Calculated properties

Q: What does CCSD(T)//ωB97X-D3(BJ) give for the reaction of SiBr4 with N2H4 to form SiBr3NHNH2 and HBr in the gas phase?
A: The ΔrH(298 K) is 2.4 kJ/mol.

Q: What does RPBE//PBE0-D3(BJ) give for the gas-phase reaction BH2F → BF + H2 (remark: not checked against measurements)?
A: The ΔrH(298 K) is 199.5 kJ/mol.

Q: What does ωB97M(2)//PBE0-D3(BJ) give for the gas-phase reaction Mg(NEt2)2 → MgH(NEt2) + EtN=CHMe (remark: not checked against measurements)?
A: The ΔH_rxn at 298 K is 128.3 kJ/mol.

Q: What does PBE0-D3(BJ) give for the gas-phase reaction Hf(OtBu)4 + NH3 → Hf(NH2)(OtBu)3 + tBuOH (remark: not checked against measurements)?
A: The ΔH_rxn at 298 K is 76.4 kJ/mol and the entropy of reaction, ΔS_rxn (T = 298 K, P = 1 bar) is 17 J/(mol K).

Q: What does CCSD(T)//PBE0-D3(BJ) give for the gas-phase reaction SnMe3(OEt) → SnMe3(OH) + C2H4 (remark: not checked against measurements)?
A: The ΔH_rxn at 298 K is 51.1 kJ/mol.

Task: estimate the PBE0-D3(BJ)//ωB97X-D3(BJ) result for the gas-phase reaction Ru(cyclo[CHCHCHCHN])(EtCp) + Si(NH2)4 → Ru(NHSi(NH2)3)(EtCp) + cyclo[CHCHCHCHNH] (second reactant: a molecular model of an amino group; surface modeled: silicon nitride) (remark: not checked against measurements; the new group bends back onto the metal, which a surface may not allow).
Answer: ΔrH(298 K) 102.5 kJ/mol

Task: estimate the PBE0-D3(BJ) result for the gas-phase reaction InH2(vinyl) → InH + C2H4 (remark: not checked against measurements).
Answer: ΔH_rxn at 298 K -10.7 kJ/mol and entropy of reaction, ΔS_rxn (T = 298 K, P = 1 bar) 116 J/(mol K)

Q: What does PBE0-D3(BJ)//ωB97X-D3(BJ) give for the gas-phase insertion pathway from GaF3 + SiCl2 to Ga(SiCl2F)F2?
A: The ΔrH(298 K) is -240.6 kJ/mol.